Within DFT (LDA), fluorite-type SrBr2 is found to have a lowest ω_opt(Γ) (< 0 if imaginary) of 117.8 cm⁻¹.
AlCu2Pd (F-43m) was studied in EAM (force field), where its volume equals 13.9 Å3/atom.
ordered AlAs0.5Sb0.5 (P-4m2) was studied in GAM (remark: doubtful), where its total (electronic + ionic) dielectric constant equals 13.2.
Within r2SCAN+D3(BJ)-ATM, ZnInAlS4 (I-4) (+1.5% biaxial strain in the (100) plane) is found to have a direction-averaged optical dielectric constant of 5.070 and a long-wavelength index of refraction (isotropic average) of 2.252.